Simulation summary

According to PET-MAD-S 1.6 (machine-learned potential), GaAl6N3P4 (R3m) has a bulk modulus of 107 GPa. At the PET-MAD-S 1.6+D3(BJ) (machine-learned potential) level, TlClBr2 (P1) shows a bulk modulus of 13 GPa. At the PET-OMat-S (machine-learned potential) level, Sc3Co2PdAg3Zn3 (Imm2) shows a bulk modulus of 90 GPa. At the PET-MAD-S 1.6 (machine-learned potential) level, BaIr2As2 (I4/mmm) shows a bulk modulus of 87 GPa. At the MACE-MPA-0+D3(BJ) (machine-learned potential) level, Sr2ScNbO6 (C2/m) shows a bulk modulus of 150 GPa. At the MACE-MPA-0 (machine-learned potential) level, Rb2NaInBr4 (P2/m) shows a bulk modulus of 15 GPa. According to DFT (PBEsol), HfSc3Ir2 (Fmm2) has a bulk modulus of 125 GPa. According to DFT (PBEsol), In5NP3As (R3m) has a bulk modulus of 69 GPa. At the SevenNet-0 (machine-learned potential) level, Li3AsSe4 (P-43m) shows a bulk modulus of 23 GPa. According to MACE-MPA-0 (machine-learned potential), Mg3ZnNi2In3 (P-62m) has a bulk modulus of 64 GPa. At the DFT (PBEsol) level, Ca6AlPbO2 (Fm-3m) shows a bulk modulus of 56 GPa. At the DFT (PBEsol) level, Ag2Cu2TiTe4 (I-42m) shows a bulk modulus of 54 GPa. According to DFT (PBEsol), Ca2Zn3 (Immm) has a bulk modulus of 45 GPa. According to DFT (PBEsol), HfAgSn2 (P4/mmm) has a bulk modulus of 99 GPa. At the PET-OMAD-S (machine-learned potential) level, Sr2CaTe3 (P-3m1) shows a bulk modulus of 36 GPa. At the HSE06 hybrid DFT level, TaNi2In (Fm-3m) shows a bulk modulus of 192 GPa. According to DFT (PBEsol), MgBeGe2As4 (I-4) has a bulk modulus of 65 GPa. At the r2SCAN meta-GGA level, HfSnO4 (P2_1/m) shows a bulk modulus of 166 GPa. According to DFT (PBEsol), Ba2In2O5 (barium indate) (P4/mmm) has a bulk modulus of 105 GPa. According to SevenNet-l3i5+D3(BJ) (machine-learned potential), RbScZnBr3Cl3 (P1) has a bulk modulus of 17 GPa. At the DFT (PBEsol) level, CsLiI2 (Immm) shows a bulk modulus of 13 GPa. At the MACE-MPA-0 (machine-learned potential) level, Hg2Ag3 (C2/m) shows a bulk modulus of 67 GPa. According to MACE-MPA-0 (machine-learned potential), Sc2TaNbGe2 (P-4m2) (remark: doubtful: the cell is unstable against strain in DFT) has a bulk modulus of 117 GPa. At the DFT (PBEsol) level, TaTi2W2Mo (Amm2) shows a bulk modulus of 215 GPa. At the PET-OMat-S (machine-learned potential) level, Sc2Zn4AlGa3 (C222) shows a bulk modulus of 78 GPa. According to MACE-MPA-0 (machine-learned potential), Cs2CaS2O8 (R-3m) has a bulk modulus of 33 GPa. At the PET-OMAD-S (machine-learned potential) level, LaPd2In (R-3m) shows a bulk modulus of 72 GPa. At the DFT (PBEsol) level, OsCu5 (Cmmm) shows a bulk modulus of 202 GPa. According to PET-OMat-S (machine-learned potential), TiIrAg2 (P4/mmm) has a bulk modulus of 148 GPa. According to DFT (PBEsol), Ca6Te2S3Se (C2) has a bulk modulus of 50 GPa. According to HISS, Cs4Au2HCl (P2/m) has a bulk modulus of 10 GPa. According to PET-MAD-S 1.6 (machine-learned potential), Y2AgCu (P4/mmm) has a bulk modulus of 69 GPa.